DFT results

r2SCAN run on Pr2ZrS5 (Pnma) finished: density = 5.05 g/cm³, energy above competing phases = -46 meV/atom
r2SCAN run on Al12 As15 Ga4 Ge1 (R3m, No. 160) finished: formation energy = -0.52 eV/atom
SCAN run on Bi4 C3 Pb2 Zr6 (C2/m, No. 12) finished: density = 8.97 g/cm³, states at Fermi level = 0.39 per eV per atom
optB86b-vdW run on HfTe2 (hafnium ditelluride) (Fd-3m, No. 227) finished: volume = 30.5 Å³/atom
r²SCAN+rVV10 run on Cu6TeS2 (Fd-3m) finished: theoretical band gap = 0.00 eV
r2SCAN run on Ca2 Hf1 O5 Zn1 (Pnma, No. 62) finished: volume = 13.3 Å³/atom
rev-vdW-DF2 run on Br2 Ge2 I2 Pd1 Te2 (P-3m1, No. 164) finished: formation energy = -0.38 eV/atom
HSE06 run on Cd2BeTe2I2 (C2) finished: theoretical least direct gap = 2.54 eV
HSE06 run on Cl3 Cu2 I2 Li2 Na1 Si4 Sr8 (R-3m, No. 166) finished: theoretical least direct gap = 0.59 eV
r2SCAN run on Re1 W3 Zr2(11-23) slab (P63/mmc, No. 194) finished: surface energy = 3.19 J/m2
r2SCAN run on K6 N14 O14 Sc7 Zr14 (R3, No. 146) finished: magnetic moment = 0.00 μB/atom
r2SCAN run on CuTaW3S8 (P63/mmc), face: (0 0 1) finished: mean surface energy of the equilibrium shape = 0.46 J/m², share of the equilibrium shape on its main form of face = 64 %, flatness of the equilibrium shape = 5.45, elongation of the equilibrium shape = 1, sphericity of the equilibrium shape = 0.60, formation energy of a 5 nm particle = -0.779 eV per atom
r2SCAN run on In1 Pt1(20-1) slab (C2/m, No. 12) finished: surface energy = 1.24 J/m2
r²SCAN+rVV10 run on Ce2 Mn1 N3 (Immm, No. 71) finished: bulk modulus = 159 GPa
r²SCAN+rVV10 run on Ba3Al2As4 (Pnma) finished: shear modulus = 25 GPa, Young's modulus = 62 GPa
r²SCAN+U run on Cu7V12O33 (P-1) (remark: the magnetic order is undecided) finished: magnetic moment = 0.02 μB/atom
r2SCAN run on Ge2 Sc1 Tc4(110) slab (Pnnm, No. 58) finished: adsorption energy of whole N2 in r2SCAN = -0.90 eV
r2SCAN run on Ce1 Co2 P2 (P4/nmm, No. 129) finished: bulk modulus = 162 GPa
NEVPT2 run on Ba5 Mg2 O16 Si4 Sr1 (P2/c, No. 13) finished: energy of Ni²⁺'s ³T2 band = 0.80 eV, energy of Ni²⁺'s ³T1(F) band = 1.42 eV, energy of Ni²⁺'s ³T1(P) band = 3.10 eV
r²SCAN+U run on LiMn2FeO6 (C2/m) finished: bulk modulus = 75 GPa
r²SCAN+D4 run on SbAsOSeS (P21) finished: volume = 24.4 Å³/atom
r²SCAN+rVV10 run on Na4Mg2Sn6B9N9Se10S6 (P-6m2) finished: magnetic moment = 0.00 μB/atom
r²SCAN+rVV10 run on Sb8 Te9 (R-3m, No. 166) finished: surface energy of the lowest termination of the easiest face = 0.14 J/m², work function of the lowest termination of the easiest face = 4.44 eV
RPBE run on Bi15 Mg8 Pb1 Te32(001) slab (Cm, No. 8) finished: adsorption energy of CO by RPBE = -0.01 eV, adsorption energy of COOH by RPBE = 0.34 eV, adsorption energy of CO less that of COOH by RPBE = -0.35 eV
HSE06 (on a learned potential's structures, which DFT didn't relax again where its forces were small, with any size correction from that potential's own relaxations, and in HSE06's lattice) run on Ba1 Fe1 O5 Y1 Zn1 (P4mm, No. 99), ion: H, by: interstitial, directions: 1 (remark: here with no correction for the supercell's size) finished: migration barrier for interstitial H along the easiest path, by HSE06 = 0.3 eV
r2SCAN run on Ni4 Sc1 Si1 (Cmmm, No. 65) finished: bulk modulus = 184 GPa
r2SCAN run on Ca1 Os2 Si2 (I4/mmm, No. 139) finished: volume = 17.0 Å³/atom
HSE06 run on La3 Li1 S7 Si1 (P63, No. 173) finished: theoretical band gap = 2.77 eV
r²SCAN+U run on Rb5CuPu6Cl36 (P3) finished: volume = 33.2 Å³/atom
HSE06 run on Ag1 Li1 Na2 O7 P2 (C2221, No. 20) finished: theoretical band gap = 4.80 eV
r²SCAN+rVV10 run on TlO(OH) (Pnma) finished: volume = 11.6 Å³/atom
r2SCAN run on C8 Zr11 (C2/m, No. 12), no spin finished: volume = 15.2 Å³/atom